Computed values

At the DFT (r2SCAN) level, interstitial As in diamond cubic Si (space group Fd-3m) (charge +1) (remark: such values missed their lab check; one k-point can split like atoms by about 0.3 eV; the frozen core may make Si's shifts 10 to 20% too large) shows an initial-state Si 2p core-level shift ΔEB with respect to the perfect crystal for the atom at 2.2 Å from the defect centre of 1.03 eV, an average change in silicon 2p binding energy from its perfect-crystal value for 2 atoms 2.4 Å from the defect center (initial-state approximation) of 0.67 eV, an average change in silicon 2p binding energy from its perfect-crystal value for 2 atoms 2.9 Å from the defect center (initial-state approximation) of 0.34 eV, an initial-state Si 2p core-level shift ΔEB with respect to the perfect crystal for the atom at 3.1 Å from the defect centre of 0.31 eV, an initial-state ΔEB(Si 2p), defective minus perfect crystal, for a single atom 3.2 Å from the defect centre (lower signed value of 2 site types there) of 0.31 eV and an initial-state ΔEB(Si 2p) w.r.t. perfect crystal (one atom at r = 3.2 Å from defect center, higher-valued of 2 site types at this r) of 0.39 eV.